Calculated properties

formula & symmetry & theory & shear modulus [GPa] & Young's modulus [GPa] \\
\hline
LiTi4O8 & Cm & r²SCAN & 67 & 180 \\
Pd2BiTe3 & P-3m1 & r²SCAN+rVV10 & 23 & 62 \\
Cu2ZnGeSeS3 & Cm & r²SCAN & 35 & 92 \\
Sn4KSe8 & R-3m & r²SCAN+rVV10 & 11 & 29 \\
Hf3PSe3 & I4132 & r²SCAN+rVV10 & 62 & 149 \\
C36 Ni2Mg & P6_3/mmc & r²SCAN & 68 & 176 \\
Ta2AlO6 & Cmmm & r²SCAN & 128 & 328 \\
Cd3Ni2La2 & Cmmm & r²SCAN & 9 & 27 \\